| compound | system | functional | remark | result |
|---|---|---|---|---|
| diffusion of N toward the bulk at the Al/Ir-terminated IrAl(110) surface | N areal density 2.0 nm⁻², from the energetically preferred site in the top 2.15 Å to that 2.15–4.3 Å below the surface | rev-vdW-DF2 + harmonic transition-state theory | not checked against measurements | log₁₀(k/s⁻¹) at 200 °C 0.4; log₁₀(k/s⁻¹) at 300 °C 2.6; log₁₀(k/s⁻¹) at 400 °C 4.2 |
| gas-phase reaction EtCpH → cyclo[C(CHCH3)CHCHCHCH] + H2 | EtCpH: 1-ethylcyclopentadiene | transition-state theory on ωB97M(2)//PBE0-D3(BJ) with Lindemann falloff | the same calculation in ωB97M-V missed its lab check on main-group rates | base-10 logarithm of the reaction rate constant in s⁻¹ at 300 °C in N2 at 100 Pa -24.0 |
| migration of the H atom from a deeper site toward the Si-terminated (011) surface of PtSi | axes b < a < c, 1.3 H atoms/nm², from its most stable site up to 2.37 Å deep to that on the surface, no tunneling | BEEF-vdW + harmonic transition-state theory on rescaled rev-vdW-DF2 geometries and vibrations | not checked against measurements; a host atom moved far off its site | log₁₀(k/s⁻¹) at 200 °C 8.4; log₁₀(k/s⁻¹) at 300 °C 9.2; log₁₀(k/s⁻¹) at 400 °C 9.9 |
| La2Si2O7 glass | reaction Si-O + H2O → Si-OH + H-O of one molecule with one Si-O bond, attack at Si 4-fold coordinated by O, leaving O linked to 1 Si and 2 La at 100° and 145° to the reacting bond, one 1.62 Å bond chosen for low product energy | transition-state theory on r2SCAN+rVV10 | not checked against measurements; a learned potential made the glass; other bonds change too; may be several orders of magnitude too high; the search is unsure in glasses with a metal; includes the molecule's move from another atom, where it may react more easily; a higher saddle may lie on the way; no tunnelling or back reaction | log10 of the reaction rate constant k in s⁻¹ at 25 °C, starting from the molecular precursor state beside the bond -7.3 |
| gas-phase reaction SiClI3 → SiClI + I2 | - | transition-state theory on ωB97M-V with Lindemann falloff | this method missed its lab check on main-group rates; spin-contaminated | base-10 logarithm of the reaction rate constant in s⁻¹ at 300 °C in N2 at 100 Pa -13.9 |
| outward diffusion of C at the Rh(100) surface | 1.7 C atoms/nm², from its most stable site 2.15 to 4.3 Å deep to that up to 2.15 Å deep | BEEF-vdW + harmonic transition-state theory on rescaled rev-vdW-DF2 geometries and vibrations | - | log₁₀(k/s⁻¹) at 200 °C -3.7; log₁₀(k/s⁻¹) at 300 °C -0.8; log₁₀(k/s⁻¹) at 400 °C 1.3 |
| H out-diffusion at the Ni/Si-terminated NiSi(111) surface | axes b < a < c, the most weakly bound atom of an adsorbed layer of 10.4 H atoms/nm² (8 per cell), with the others left on the surface, from its most stable site 2.15 to 4.3 Å deep to that up to 2.15 Å deep, no tunneling | BEEF-vdW + harmonic transition-state theory on rescaled rev-vdW-DF2 geometries and vibrations | not checked against measurements | log₁₀(k/s⁻¹) at 200 °C 8.9; log₁₀(k/s⁻¹) at 300 °C 9.6; log₁₀(k/s⁻¹) at 400 °C 10.1 |
| the gas-phase reaction SiH3CH2CHCH2 → CH3CHCH2 + SiH2 | - | transition-state theory on ωB97M(2)//PBE0-D3(BJ) with Lindemann falloff | the same calculation in ωB97M-V missed its lab check on main-group rates | base-10 logarithm of the reaction rate constant in s⁻¹ at 300 °C in N2 at 100 Pa -13.3 |
| hydrogenated amorphous silicon nitride (SiN:H) with 20% H (modelled as Si44N62H26) | reaction Si-H + CH3OH → Si-OCH3 + H2 of one molecule with one Si-H bond, at one 1.49 Å bond picked for a low product, with the attacked Si bonded to 1 H and 3 N, and the leaving H to 1 Si | transition-state theory on r2SCAN+rVV10 | not checked against measurements; the glass is a bond-switching model; may be several orders of magnitude too high; no tunnelling or back reaction | log10 of the reaction rate constant k in s⁻¹ at 25 °C, starting from the molecular precursor state beside the bond -22.2; log10 of the reaction rate per bond in s⁻¹ at 25 °C, in equilibrium with the gas at 1 bar -22.2 |
| gas-phase reaction SiF3N(CH3)2 → CH3NCH2 + SiHF3 | - | transition-state theory on PBE0-D3(BJ) with Lindemann falloff | the same calculation in ωB97M-V missed its lab check on main-group rates | base-10 logarithm of the reaction rate constant in s⁻¹ at 300 °C in N2 at 100 Pa -16.2 |
| Si2N2O glass | reaction Si-O + HBr → Si-Br + H-O of one molecule with one Si-O bond, at one Si–O–Si linkage of 120°, 1.62 Å breaking bond selected for a low-energy saddle point, target Si bonded to 2 O and 2 N, leaving O to 2 Si | transition-state theory on r2SCAN+rVV10 | not checked against measurements; a learned potential made the glass; may be several orders of magnitude too high; rough, as the saddle's unstable mode wasn't resolved; the attacked bond doesn't fully break; a higher saddle may lie on the way; no tunnelling or back reaction | log10 of the reaction rate constant k in s⁻¹ at 25 °C, starting from the molecular precursor state beside the bond 5.4; log10 of the reaction rate per bond in s⁻¹ at 25 °C, in equilibrium with the gas at 1 bar -10.7 |
| inward diffusion of H at the Cu(111) surface | the most weakly bound atom of an adsorbed layer of 15.8 H atoms/nm² (8 per cell), with the others left on the surface, from its most stable site up to 2.15 Å deep to that 2.15 to 4.3 Å deep, no tunneling | r2SCAN+rVV10 + harmonic transition-state theory on rescaled rev-vdW-DF2 geometries and vibrations | not checked against measurements; metastable, as a structure with another adatom moved lies lower; the saddle leads to a state with another adatom moved | log₁₀(k/s⁻¹) at 200 °C 10.4; log₁₀(k/s⁻¹) at 300 °C 10.8; log₁₀(k/s⁻¹) at 400 °C 11.2 |